Computed values

We ran an optimally tuned hybrid (PBE-based) on PbHg₂F₆ [Cmce] and found that its tuned short-range Fock exchange fraction α is 35.7 % and its mean-square spread of the Wannier orbital chosen for optimal tuning is 0.63 Å². When CaLa₂Te₄ [I4̄2d] is calculated with an optimally tuned hybrid (PBE-based), the tuned short-range Fock exchange fraction α is 29.9 % and the mean-square spread of the Wannier orbital chosen for optimal tuning is 3.50 Å². When TlPbI₃ [Cmcm] is calculated with an optimally tuned hybrid (PBE-based), the tuned short-range Fock exchange fraction α is 39.0 % and the mean-square spread of the Wannier orbital chosen for optimal tuning is 3.05 Å². When tetragonal PtS is calculated with an optimally tuned hybrid (PBE-based), the tuned short-range Fock exchange fraction α is 21.5 % and the mean-square spread of the Wannier orbital chosen for optimal tuning is 1.48 Å². We ran an optimally tuned hybrid (PBE-based) on Tl₂Hg₃Te₄ [C2/c] and found that its tuned short-range Fock exchange fraction α is 24.5 % and its mean-square spread of the Wannier orbital chosen for optimal tuning is 4.40 Å². We ran an optimally tuned hybrid (PBE-based) on RbK2Na6Sb3 [P-3m1] and found that its tuned short-range Fock exchange fraction α is 40.7 % and its mean-square spread of the Wannier orbital chosen for optimal tuning is 3.96 Å². We ran an optimally tuned hybrid (PBE-based) on Sb2Si3S6 [P-1] and found that its tuned short-range Fock exchange fraction α is 24.5 % and its mean-square spread of the Wannier orbital chosen for optimal tuning is 2.74 Å². We ran an optimally tuned hybrid (PBE-based) on BiAlO3 [Cm] and found that its tuned short-range Fock exchange fraction α is 22.1 % and its mean-square spread of the Wannier orbital chosen for optimal tuning is 1.77 Å². We ran an optimally tuned hybrid (PBE-based) on CsInPo₂ [I4/mcm] and found that its tuned short-range Fock exchange fraction α is 33.0 % and its mean-square spread of the Wannier orbital chosen for optimal tuning is 3.72 Å². When defect chalcopyrite ZnGa₂Se₄ [I4̄] is calculated with an optimally tuned hybrid (PBE-based), the tuned short-range Fock exchange fraction α is 31.5 % and the mean-square spread of the Wannier orbital chosen for optimal tuning is 2.46 Å². We ran an optimally tuned hybrid (PBE-based) on BaO [I4/m] and found that its tuned short-range Fock exchange fraction α is 22.7 % and its mean-square spread of the Wannier orbital chosen for optimal tuning is 1.75 Å². We ran an optimally tuned hybrid (PBE-based) on MgTe [R-3m] and found that its tuned short-range Fock exchange fraction α is 46.8 % and its mean-square spread of the Wannier orbital chosen for optimal tuning is 2.90 Å². We ran an optimally tuned hybrid (PBE-based) on LiLuScTaO6 [R3] and found that its tuned short-range Fock exchange fraction α is 27.2 % and its mean-square spread of the Wannier orbital chosen for optimal tuning is 1.04 Å². We ran an optimally tuned hybrid (PBE-based) on tetragonal TlInSe₂ and found that its tuned short-range Fock exchange fraction α is 26.3 % and its mean-square spread of the Wannier orbital chosen for optimal tuning is 3.32 Å².